Simulation summary

At the r2SCAN+U level, gillespite II (BaFeSi4O10) shows a root-mean-square displacement of barium atoms along a at 298 K of 0.129 angstrom, an rms displacement of Ba along the b axis at 298 K of 0.117 angstrom, a Ba c-axis RMS displacement at 298 K of 0.093 angstrom, a root-mean-square displacement of iron atoms along a at 298 K of 0.074 angstrom, an rms displacement of Fe along the b axis at 298 K of 0.074 angstrom and a Fe c-axis RMS displacement at 298 K of 0.115 angstrom.
At the r2SCAN meta-GGA level, L21 Co2FeGe shows an average phonon frequency of the Co atoms of 214 cm-1, an average phonon frequency of the Fe atoms of 221 cm-1 and an average phonon frequency of the Ge atoms of 192 cm-1.
At the r2SCAN meta-GGA level, orthorhombic Ga2GeO4 (space group Ama2) (at T = 600 K) shows a median mean free path of heat carriers of 16 nm, a κ-weighted median phonon speed of 2.5 km/s and a median lifetime of heat-carrying phonons of 5.3 ps.
At the r2SCAN with spin–orbit coupling level, hole-type charge carriers in orthorhombic Mg2ScO2(BO3) (space group Pbam) shows a S at carrier concentration 1e+18 cm⁻³ and T = 600 K of 773 uV/K, a S at carrier concentration 1e+19 cm⁻³ and T = 600 K of 574 uV/K, a S at carrier concentration 1e+20 cm⁻³ and T = 600 K of 377 uV/K and a S at carrier concentration 1e+21 cm⁻³ and T = 600 K of 187 uV/K.
At the HSE06 with spin–orbit coupling level, hole-type charge carriers in monoclinic Li4Ca2MgSi2N6 (space group C2/m) shows a S at carrier concentration 1e+18 cm⁻³ and T = 300 K of 682 uV/K, a S at carrier concentration 1e+19 cm⁻³ and T = 300 K of 484 uV/K, a S at carrier concentration 1e+20 cm⁻³ and T = 300 K of 292 uV/K and a S at carrier concentration 1e+21 cm⁻³ and T = 300 K of 126 uV/K.
According to HSE06 with spin–orbit coupling, hole-type charge carriers in orthorhombic ScAsS3 (space group Pnma) has a S at carrier concentration 1e+18 cm⁻³ and T = 900 K of 710 uV/K, a S at carrier concentration 1e+19 cm⁻³ and T = 900 K of 513 uV/K, a S at carrier concentration 1e+20 cm⁻³ and T = 900 K of 316 uV/K and a S at carrier concentration 1e+21 cm⁻³ and T = 900 K of 131 uV/K.
At the r2SCAN meta-GGA level, scheelite-type YAsO4 (space group I41/a) shows a F_vib(50 K) of 75 meV/atom, a F_vib(100 K) of 74 meV/atom, a F_vib(200 K) of 67 meV/atom, a F_vib(298 K) of 52 meV/atom, a F_vib(600 K) of -26 meV/atom and a F_vib(1000 K) of -184 meV/atom.
According to r2SCAN meta-GGA, low quartz (silica) (at T = 600 K) has a phonon thermal conductivity along the a axis of 2.8 W/mK, a lattice thermal conductivity along the b axis of 2.8 W/mK and a lattice thermal conductivity κl in the c direction of 4.2 W/mK.
According to r2SCAN+U and HSE06, Ba2CoF6 (space group I4/mmm) has an electronic part of the relative permittivity (εel) of 2.46, a lattice contribution to the static dielectric constant of 11.4, a refr. index of 1.57, a n_max − n_min of 0.011, a below-bandgap Fresnel reflectance of 0.049 and an αel of 10.6 Å³ per formula unit.
At the HSE06 with spin–orbit coupling level, hole-type charge carriers in monoclinic BaZr(AsO4)2 (space group C2/m) shows a maximum S²σ/τ at room temperature of 13 ×10¹⁰ W/(m K² s), a maximum S²σ/τ at 600 K of 22 ×10¹⁰ W/(m K² s) and a maximum S²σ/τ at 900 K of 27 ×10¹⁰ W/(m K² s).
At the HSE06 with spin–orbit coupling level, hole-type charge carriers in orthorhombic Sr3WN4 (space group Pmn2_1) shows a S at carrier concentration 1e+18 cm⁻³ and T = 600 K of 740 uV/K, a S at carrier concentration 1e+19 cm⁻³ and T = 600 K of 542 uV/K, a S at carrier concentration 1e+20 cm⁻³ and T = 600 K of 347 uV/K and a S at carrier concentration 1e+21 cm⁻³ and T = 600 K of 179 uV/K.
According to r2SCAN meta-GGA, orthorhombic Sr2ScGaO5 (at T = 600 K) has a 50% thermal conductivity accumulation frequency of 58 cm-1 and a 90% thermal conductivity accumulation frequency of 370 cm-1.
According to r2SCAN with spin–orbit coupling, electrons as charge carriers in mohite (dicopper tin trisulfide) (remark: The undoped crystal's own electrons and holes change the coefficient by 10 μV/K or more up to 10¹⁸ per cm³ at 300 K, up to 10¹⁹ at 600 K and up to 10²⁰ at 900 K, and the second set's often at heavier doping and lower temperature too. Those values hang on the gap, and on giving electrons and holes the same relaxation time. r2SCAN usually makes a gap too narrow. HSE06 gives these bands a gap of 0.57 eV) has a S at carrier concentration 1e+18 cm⁻³ and T = 900 K of -24 uV/K, a S at carrier concentration 1e+19 cm⁻³ and T = 900 K of -39 uV/K and a S at carrier concentration 1e+20 cm⁻³ and T = 900 K of -120 uV/K.
According to r2SCAN+U, rhombohedral MgMn3O7 (space group R-3) has a F_vib(50 K) of 81 meV/atom, a F_vib(100 K) of 81 meV/atom, a F_vib(200 K) of 76 meV/atom, a F_vib(298 K) of 65 meV/atom, a F_vib(600 K) of -2 meV/atom and a F_vib(1000 K) of -143 meV/atom.
According to r2SCAN with spin–orbit coupling, holes in HfZrO4 (space group P-1) has a maximum S²σ/τ at room temperature of 14 ×10¹⁰ W/(m K² s), a maximum S²σ/τ at 600 K of 28 ×10¹⁰ W/(m K² s) and a maximum S²σ/τ at 900 K of 40 ×10¹⁰ W/(m K² s).
At the HSE06 with spin–orbit coupling level, electrons as charge carriers in monoclinic BaAlNbO5 (space group C2/c) shows a maximum S²σ/τ at room temperature of 25 ×10¹⁰ W/(m K² s), a maximum S²σ/τ at 600 K of 49 ×10¹⁰ W/(m K² s) and a maximum S²σ/τ at 900 K of 68 ×10¹⁰ W/(m K² s).
According to r2SCAN with spin–orbit coupling, hole-type charge carriers in monoclinic BiAsSe3 (space group P2_1/m) (remark: The undoped crystal's own electrons and holes change the coefficient by 10 μV/K or more up to 10¹⁸ per cm³ at 300 K, up to 10¹⁹ at 600 K and up to 10²⁰ at 900 K, and the second set's often at heavier doping and lower temperature too. Those values hang on the gap, and on giving electrons and holes the same relaxation time. r2SCAN usually makes a gap too narrow. HSE06 gives these bands a gap of 0.30 eV) has a peak relaxation-time-normalized power factor at room temperature with S at least 100 μV K⁻¹ in absolute value of 4.8 ×10¹⁰ W/(m K² s).
At the r2SCAN meta-GGA level, trigonal BiScTeO6 (space group P-31c) shows an averaged Bi self-IFC of 133 N/m, an averaged Sc self-IFC of 264 N/m, an averaged Te self-IFC of 714 N/m and an averaged O self-IFC of 201 N/m.
At the r2SCAN+U level, orthorhombic MgNiGeO4 (space group Imma) (at T = 300 K) shows a third- to second-order force ratio F3/F2 in percent at classical thermal displacements of 16, a four-phonon scattering as a percentage of all scattering of heat-carrying phonons of 3 and a percentage contribution of tunneling to thermal conductivity of 2.
At the HSE06 with spin–orbit coupling level, orthorhombic Mg6Ge2Si (space group Immm) shows an intrinsic a-axis conductivity normalised by the relaxation time τ at room temperature of 0.00028 ×10¹⁸ per Ω m s, an intrinsic a-axis conductivity normalised by the relaxation time τ at 600 K of 0.086 ×10¹⁸ per Ω m s, an intrinsic a-axis conductivity normalised by the relaxation time τ at 900 K of 0.77 ×10¹⁸ per Ω m s, a ratio of b-axis electrical conductivity to relaxation time at room temperature without doping of 0.00029 ×10¹⁸ per Ω m s, a ratio of b-axis electrical conductivity to relaxation time at 600 K without doping of 0.089 ×10¹⁸ per Ω m s and a ratio of b-axis electrical conductivity to relaxation time at 900 K without doping of 0.79 ×10¹⁸ per Ω m s.
According to r2SCAN meta-GGA, orthorhombic CaY2O4 (space group Cmcm) (at T = 600 K) has a third- to second-order force ratio F3/F2 in percent at classical thermal displacements of 21, a four-phonon scattering as a percentage of all scattering of heat-carrying phonons of 22 and a percentage contribution of tunneling to thermal conductivity of 25.
At the PBEsol with spin–orbit coupling level, tetragonal Ti4MoIr3 (space group I4/mmm) shows a critical temperature for superconductivity with Coulomb parameter μ* = 0.10 of 1.0 K and a critical temperature for superconductivity with Coulomb parameter μ* = 0.16 of 0.20 K.
According to r2SCAN+rVV10, trigonal AlSiAsSe (space group P3m1) (at T = 600 K) has a median mean free path of heat carriers of 52 nm, a κ-weighted median phonon speed of 2.7 km/s and a median lifetime of heat-carrying phonons of 18 ps.
According to DFT (PBEsol), tetragonal ZrFePd6 (space group P4/mmm) has a plasma frequency of the majority-spin carriers of 3.0 eV, a density of states at the Fermi energy in the majority spin channel of 0.15 per eV per atom, an electron-phonon coupling strength in the majority-spin channel of 0.12, a transport e-ph coupling strength of majority-spin electrons of 0.12, a ħω_p (minority spin) of 1.9 eV and a minority-spin DOS at EF of 0.23 per eV per atom.
According to r2SCAN with spin–orbit coupling, electrons as charge carriers in tetragonal magnesium tin nitride (space group I-42d) has a maximum S²σ/τ at room temperature of 1.6 ×10¹⁰ W/(m K² s), a maximum S²σ/τ at 600 K of 4.5 ×10¹⁰ W/(m K² s) and a maximum S²σ/τ at 900 K of 8.1 ×10¹⁰ W/(m K² s).
According to HSE06 with spin–orbit coupling, Mg3Hg2Se5 (space group I-4m2) has an intrinsic electrical conductivity divided by the relaxation time at 900 K of 0.0012 ×10¹⁸ per Ω m s.
At the r2SCAN+rVV10 level, hexagonal germanium diiodide (space group P6_3mc) (remark: without LO-TO splitting) shows an ω_max(Γ) of 188 cm-1.
According to r2SCAN meta-GGA, triclinic GdMoO4Br (space group P-1) has a F_vib(50 K) of 58 meV/atom, a F_vib(100 K) of 55 meV/atom, a F_vib(200 K) of 40 meV/atom, a F_vib(298 K) of 16 meV/atom, a F_vib(600 K) of -95 meV/atom and a F_vib(1000 K) of -298 meV/atom.
At the r2SCAN meta-GGA level, monoclinic bismuth niobate (space group C2/c) shows a largest phonon frequency in the Brillouin zone of 791 cm-1, a highest Γ-point LO phonon wavenumber of 789 cm-1, an arithmetic mean of the phonon frequencies of 321 cm-1, a Debye temperature θD from the average phonon frequency of 617 K, a largest phonon DOS gap of 27 cm-1 and a zero-point energy of 59.8 meV/atom.
At the r2SCAN+U with spin–orbit coupling level, electrons in Cs2NiF6 (space group Fm-3m) (remark: The electrons are so heavy that they may hop rather than move in bands, which the calculation assumes) shows a S at carrier concentration 1e+18 cm⁻³ and T = 900 K of -838 uV/K, a S at carrier concentration 1e+19 cm⁻³ and T = 900 K of -639 uV/K, a S at carrier concentration 1e+20 cm⁻³ and T = 900 K of -440 uV/K and a S at carrier concentration 1e+21 cm⁻³ and T = 900 K of -239 uV/K.
According to r2SCAN+U+rVV10, monoclinic cobalt dioxide (space group C2/m) (at T = 300 K) has a phonon frequency at 50% of cumulative κ_lat (grain size 100 nm) of 196 cm-1 and a phonon frequency at 90% of cumulative κ_lat (grain size 100 nm) of 380 cm-1.
At the r2SCAN meta-GGA level, hexagonal Ti2InC (space group P6_3/mmc) shows an ωp of 3.6 eV, a Fermi-surface rms of the electron group velocity of 0.52 ×10⁶ m/s, a spin-summed density of states at the Fermi energy of 0.28 per eV per atom, a λe-ph of 0.13, a transport electron-phonon coupling constant of 0.16 and a phonon energy at which the cumulative transport electron-phonon coupling reaches half its total of 31 meV.